half-Heusler BiPtCe
functional: r²SCAN
theoretical min. direct gap: 0.13 eV

hexagonal ReFeBa2O6 (P63mc, hexagonal)
functional: r²SCAN
heat of formation: -2.39 eV per atom

monoclinic AlFeNd2O6 (P21/c, monoclinic)
functional: HSE
remark: 4f moments left out
net magnetization: 0.00 Bohr magnetons per atom

monoclinic RuRh2Na5O8 (C2/m, monoclinic)
functional: r²SCAN
remark: the magnetic order is undecided
net magnetization: 0.08 Bohr magnetons per atom

orthorhombic SrRbBr3 (Cmcm, orthorhombic)
functional: optB86b-vdW
heat of formation: -2.06 eV per atom

VWN2 (P63/mmc), no spin
functional: r²SCAN
heat of formation: -0.63 eV per atom

orthorhombic NiBeLa2O5 (Imma, orthorhombic)
functional: r2SCAN+U
heat of formation: -3.02 eV per atom

monoclinic Ni3HgO6 (C2/m, monoclinic)
functional: r²SCAN
heat of formation: -0.88 eV per atom

monoclinic Mo2NaO4 (Pm, monoclinic)
functional: GGA-PBEsol
theoretical band gap: 0.00 eV

NH4PCl4 (P-1)
functional: r2SCAN+D4
volumetric mass density: 1.88 g cm⁻³

rhombohedral FeI3 (R-3c, rhombohedral)
functional: r2SCAN+U
theoretical min. direct gap: 0.79 eV

orthorhombic Al3BO6 (Pmn21, orthorhombic)
functional: r2SCAN+U
shear modulus: 117 GPa
tensile modulus: 291 GPa

rhombohedral RhO2H (R3m, rhombohedral)
functional: r²SCAN
heat of formation: -0.98 eV per atom

normal spinel In2MgO4
functional: GGA-PBE
theoretical min. direct gap: 1.85 eV

cubic Cu4PtGd (F-43m, cubic)
functional: r2SCAN+rVV10
net magnetization: 1.25 Bohr magnetons per atom

orthorhombic Li2S3 (Cmcm, orthorhombic)
functional: r2SCAN+rVV10
net magnetization: 0.00 Bohr magnetons per atom

monoclinic Li4Rb2O3 (C2/m, monoclinic)
functional: r2SCAN+U
net magnetization: 0.00 Bohr magnetons per atom

Al4Si2C5 (R-3m)
functional: GGA-PBE
volumetric mass density: 3.01 g cm⁻³
E_hull (compound itself excluded from the hull): 68 meV atom⁻¹
cohesive energy of the solid: 5.71 eV per atom

Co2ZrTl (Fm-3m)
functional: r²SCAN
net magnetization: 0.00 Bohr magnetons per atom

h-MgO (P63/mmc)
functional: r2SCAN+rVV10
incompressibility: 140 GPa
experimental value: MgO (periclase, Fm-3m): bulk modulus 162.8 GPa (298 K, adiabatic, Voigt-Reuss-Hill average)

CaIr3Ge2 (P6/mmm)
functional: r²SCAN
volume per atom: 17.2 A^3/atom

O'3-NiNaO2
functional: GGA-PBE
theoretical min. direct gap: 0.55 eV

triclinic CoTlF6 (P-1, triclinic)
functional: r2SCAN+U
volume per atom: 13.5 A^3/atom

orthorhombic CrTiScB6 (Pmma, orthorhombic)
functional: GGA-PBE
heat of formation: -0.81 eV per atom

hexagonal PdScAs (P63mc, hexagonal), nonmagnetic calculation
functional: r²SCAN
heat of formation: -1.14 eV per atom

tetragonal Ba5Sb3 (P4/mmm, tetragonal), nonmagnetic calculation
functional: r²SCAN
volumetric mass density: 4.83 g cm⁻³
cohesive energy of the solid: 3.35 eV per atom
density of states at the Fermi level: 0.254 per eV per atom
experimental value: Ba5Sb3 (Mn5Si3 type, P63/mcm): density 5.25 g/cm³ (X-ray diffraction)

NaInTe2 (I-42d)
functional: r2SCAN+rVV10
volumetric mass density: 4.39 g cm⁻³
E_hull (compound itself excluded from the hull): 23 meV atom⁻¹
cohesive energy of the solid: 2.90 eV per atom

cubic WMgSrBaO6 (F-43m, cubic)
functional: r²SCAN
volumetric mass density: 6.82 g cm⁻³
E_hull (compound itself excluded from the hull): 11 meV atom⁻¹
cohesive energy of the solid: 6.06 eV per atom

triclinic Si2H6Te (P-1, triclinic)
functional: r2SCAN+D4
net magnetization: 0.00 Bohr magnetons per atom

hexagonal WLiRb2Br6 (P-6m2, hexagonal)
functional: r²SCAN
heat of formation: -1.36 eV per atom

monoclinic Mn3FeO8H (Cm, monoclinic)
functional: r²SCAN
theoretical min. direct gap: 0.72 eV

tetragonal Ir5OsBaP2 (P4/mmm, tetragonal)
functional: GGA-PBE
heat of formation: -0.46 eV per atom